First-principles data

With PBE, we obtain for a (001) slab of rutile tungsten dioxide (4.1 Å film) an average nearest-neighbor distance ⟨d$_{NN}$⟩ of 1.962 Å, a separation of the film's two opposite outermost atomic planes of 2.567 Å and a closest atom–atom distance of 1.957 Å.

With SCAN, we obtain for a neutral H interstitial in LiYNCl in R3m (28-atom cell) a net spin magnetic moment per cell of 1 Bohr magnetons and a largest atomic spin magnetic moment of 0.173 Bohr magnetons.

Calculations on Al$_{Ga}$ (site 1 of 2) in BiGa$_2$Se$_4$ in P4/nnc (1 in 8) with HSE06@PBE yield a calculated largest gap near E$_F$ of 2.725 eV and a calculated ε(lowest unoccupied) − ε(highest occupied) of 2.725 eV.

With PBE, we obtain for In4P2AsSb in R3m an E$_f$ of -0.2 eV per atom.

Calculations on a (110) slab of ZrGeSi in F222 (8.9 Å film) with r²SCAN (remark: doubtful: it includes the strain energy of another functional's geometry) yield a specific surface energy of 1.9 J/m2.

Calculations on a (11$\bar{2}$0) slab of MoTiN$_2$ in P$\bar{6}$m2 (8.6 Å film) with r2SCAN+rVV10 yield a calculated E$_{gap}$ of 0.0 eV.

Calculations on a (110) slab of Na$_4$H$_3$F in P4/mmm (9.5 Å film) with PBEsol yield a separation of the film's two opposite outermost atomic planes of 7.234 Å and a closest atom–atom distance of 2.315 Å.

Calculations on a slab model of the (10$\bar{1}$0) surface of CrTe (chromium monotelluride) (about 10 Å thick, with S for the outermost Te) with PBEsol yield an average nearest-neighbor distance ⟨d$_{NN}$⟩ of 2.670 Å, a thickness between the outermost atoms of 8.492 Å and a d$_{NN}$ between a substituted site and the rest of the film of 2.566 Å.

With PBE, we obtain for a (100) slab of beta-MgAgSb (4.5 Å film) a specific surface energy of 0.4 J/m2.

Calculations on the (11-20) surface of Li3As in P6/mmm (6.8 Å film) with r2SCAN+D3(BJ) yield a calculated minimum direct energy gap of 1.250 eV.

Calculations on a sheet of SnGeSe2 in Pmc21 (1 layer) with LDA (remark: doubtful) yield a valence band maximum below the vacuum level of 4.6 eV.

Calculations on neutral Vac$_{Ca}$ in Ca$_2$Rb$_2$AsSb in P4mm (under +1.5% of biaxial strain in the (001) plane, 24-atom cell, from the pure elements) with PBE+D3 (remark: doubtful: it includes the strain energy of another functional's geometry) yield a ΔE$_f$ of 4.0 eV.